Simulation summary

Zr2NiP [P21/m], +2.4% biaxial strain in the (001) plane
functional: DFT (LDA)
DOS near EF (about ±0.2 eV): 0.819 states/eV per atom